TaTi3Mo4 intermetallic (Pmm2, orthorhombic); PET-OMAD-S (machine-learned potential) (remark: doubtful: the cell is unstable against strain in DFT); bulk modulus K: 186 GPa
Zr2N (I41/amd), +3% biaxial strain in the (001) plane; r2SCAN meta-GGA (remark: without LO-TO splitting); highest Γ-point phonon frequency: 534 1/cm
HfZr3Al4 (Cm); PET-OMAD-S (machine-learned potential); formation enthalpy: -0.45 eV/atom
MoRhPt2Al4 (P4mm); r²SCAN+SOC; average DOS within approximately ±0.2 eV of the Fermi level: 0.573 states/eV per atom
SrPdAuAg intermetallic (I-4m2, tetragonal), on the lattice of CaPdAuAg; HSE06 hybrid DFT; theoretical E_gap: 0.00 eV
AuRb3SSe (R3c, rhombohedral); r2SCAN meta-GGA; average electron effective mass: 0.45 mₑ
lutetium yttrium ruthenium silicide (LuYRu2Si2) (P4mm, tetragonal); MS-B86bl; cell volume per atom: 18.8 Å³ per atom
strontium cadmium chloride (Sr2CdCl6) (P-31m, trigonal), at 1.5 GPa; r²SCAN+D3(BJ); minimum optical phonon frequency ω_min at the Γ point (imaginary modes negative): -48.38 1/cm
YAgCuIn intermetallic (F-43m, cubic); HISS+SOC; average DOS within approximately ±0.2 eV of the Fermi level: 0.242 states/eV per atom; mean Fermi speed: 9.320 10⁵ m/s
cesium hexafluoroaurate(V) (R-3m, rhombohedral); HSE06 hybrid DFT; formation enthalpy: -1.55 eV/atom
Ag2Al3 intermetallic (I4/mmm, tetragonal), on the lattice of Ru2Al3; HISS; theoretical E_gap: 0.00 eV
sodium niobium oxide (NaNbO2) (R3m, rhombohedral); DFT (PBEsol); average electron effective mass: 0.97 mₑ